DFT results

According to PET-OMat-S (machine-learned potential), MgSe2 (space group #166) ((0001) biaxial strain, ε∥ = +3.6%, ε⊥ = 0) has an energy relative to the unstrained cell of 17.85 meV/atom and a mean in-plane stress, positive in tension of 2.892 GPa. At the PET-MAD-S 1.6 (machine-learned potential) level, Sr4As2ClBr (space group #10) ((100) biaxial strain, ε∥ = +2%, ε⊥ = 0) shows an energy relative to the unstrained cell of 6.561 meV/atom and a mean in-plane stress, positive in tension of 1.593 GPa. At the PET-OMAD-S (machine-learned potential) level, wurtz-stannite Ag2CdSiS4 ([010]–[100] shear strain: +1.2%) shows an energy relative to the unstrained cell of 0.129 meV/atom and a shear stress of 0.171 GPa. At the GGA-PBEsol level, layered perovskite strontium orthotitanate ([100]–[001] shear strain: +4.5%) shows an energy relative to the unstrained cell of 5.946 meV/atom and a shear stress of 3.160 GPa. At the mBEEF level, magnesium telluride (MgTe) (space group #160) (-1% (0001) biaxial strain) shows an energy relative to the unstrained cell of 1.561 meV/atom and a mean in-plane stress, positive in tension of -0.743 GPa. At the r²SCAN level, GaAl2P2As (space group #156) (+2% [11-20] uniaxial strain) shows an energy relative to the unstrained cell of 3.369 meV/atom and a uniaxial stress, positive in tension of 2.553 GPa. According to vdW-DF-cx, Al2BP3 (space group P3m1) (-1.5% biaxial strain in the (0001) plane) has an energy relative to the unstrained cell of 4.980 meV/atom and a mean in-plane stress, positive in tension of -3.053 GPa. According to GGA-PBEsol, Ga4AlBN6 (space group #146) (+1% [0001] uniaxial strain) has an energy relative to the unstrained cell of 1.154 meV/atom and a uniaxial stress, positive in tension of 3.649 GPa. At the GGA-PBEsol level, Sc2InGaN4 (space group #65) (+3.6% (100) biaxial strain) shows an energy relative to the unstrained cell of 36.34 meV/atom and a mean in-plane stress, positive in tension of 14.01 GPa. At the GGA-PBEsol level, Rb4I3BrF4 (space group #38) (+1% [001] uniaxial strain) shows an energy relative to the unstrained cell of 0.438 meV/atom and a uniaxial stress, positive in tension of 0.476 GPa. At the PET-MAD-S 1.6 (machine-learned potential) level, Ge2SiC (space group #25) ((001) biaxial strain, ε∥ = +3%, ε⊥ = 0) (remark: doubtful: it relaxed to a cell whose proportions differ from the given one's by over 8%) shows an energy relative to the unstrained cell of 21.07 meV/atom and a mean in-plane stress, positive in tension of 6.642 GPa. At the LDA level, mercuric telluride (HgTe) (space group #216) (-1.5% (001) biaxial strain) shows an energy relative to the unstrained cell of 1.990 meV/atom and a mean in-plane stress, positive in tension of -0.631 GPa. According to PET-OMat-S (machine-learned potential), Ba3P2O2Se6 (space group P-3m1) (+1.5% biaxial strain in the (0001) plane, other dimensions held) has an energy relative to the unstrained cell of 1.967 meV/atom and a mean in-plane stress, positive in tension of 0.696 GPa. According to GGA-PBEsol, alpha-beryllia (+1% (10-10) biaxial strain) has an energy relative to the unstrained cell of 1.898 meV/atom and a mean in-plane stress, positive in tension of 4.761 GPa. At the rev-vdW-DF2 level, r-boron nitride ((0001) biaxial strain, ε∥ = +2%, ε⊥ = 0) shows an energy relative to the unstrained cell of 22.57 meV/atom and a mean in-plane stress, positive in tension of 19.57 GPa. According to r²SCAN, RbCd4P2As (space group #166) (+0.5% (0001) biaxial strain) has an energy relative to the unstrained cell of 0.440 meV/atom and a mean in-plane stress, positive in tension of 0.539 GPa. According to GGA-PBEsol, Sc2InAlN4 (space group #6) (+2% [010] uniaxial strain) has an energy relative to the unstrained cell of 2.071 meV/atom and a uniaxial stress, positive in tension of 2.345 GPa. According to SevenNet-0 (machine-learned potential), VNi6Bi (space group #123) (-2% (001) biaxial strain) has an energy relative to the unstrained cell of 7.495 meV/atom and a mean in-plane stress, positive in tension of -5.198 GPa. At the r2SCAN+rVV10 level, MgNbVO2F8 (space group #8) (+1.2% [100] uniaxial strain) shows an energy relative to the unstrained cell of 0.305 meV/atom and a uniaxial stress, positive in tension of 0.556 GPa. According to GGA-PBEsol, Ga4AlP2As3 (space group #160) ((0001) biaxial strain, ε∥ = +3%, ε⊥ = 0) has an energy relative to the unstrained cell of 21.51 meV/atom and a mean in-plane stress, positive in tension of 4.945 GPa. According to r²SCAN, In4Al3As2Sb5 (space group #160) (+3% strain along the [0001] axis, no transverse cell relaxation) has an energy relative to the unstrained cell of 8.520 meV/atom and a uniaxial stress, positive in tension of 2.887 GPa. According to MACE-MPA-0+D3(BJ) (machine-learned potential), InGa5B2Sb8 (space group R3m) (-3% uniaxial strain along [11-20]) has an energy relative to the unstrained cell of 4.539 meV/atom and a uniaxial stress, positive in tension of -1.782 GPa. At the MACE-MPA-0 (machine-learned potential) level, GaAlP2 (space group #115) ([100]–[001] shear strain: +2.25%) shows an energy relative to the unstrained cell of 1.865 meV/atom and a shear stress of 1.274 GPa. According to r2SCAN+SOC, K3In2Br5 (space group #139) ([110]–[001] shear strain: +1.12%) has an energy relative to the unstrained cell of 0.050 meV/atom and a shear stress of 0.039 GPa.